| Formula | Symmetry | Theory | a-axis lattice constant [Å] | Length of lattice vector c [Å] |
|---|---|---|---|---|
| EuMn6Sn4Ge2 | P6/mmm, hexagonal | PBE+U | 5.405 | 8.783 |